r2SCAN+rVV10 predicts that a neutral N atom on C's site in bare diamond(001)-2×1 (1.01 nm² cell) (remark: a carrier lies partly on the slab's underside; includes a rearrangement of the surface; its electronic state is in doubt; the reference's carrier lies at the surface, so it depends on that one's depth) has a Bader charge of the N atom (in the ninth atomic layer) of -0.90 e.

r2SCAN+rVV10 gives a N atom occupying a Se lattice site (N_Se) in α-Bi2Se3 (on the 6c site with 3 Bi neighbours at a mean 2.85 Å) a Bader charge of the N atom (defect charge -1) of -1.35 e.